Task: estimate the PET-OMat-S (machine-learned potential) result for VFe2S4 (Pm) (remark: doubtful: the cell and its end members may not have kept one structure).
Answer: V3S4–Fe3S4 mixing energy (P63/m endmembers as reference) -12.06 meV per atom